According to rev-vdW-DF2, NiFeBr4 (C2/m) has a formation energy per atom of -0.61 eV per atom.
At the DFT (PBE) level, AlInO3 (R3m) shows a formation energy per atom of -2.26 eV per atom.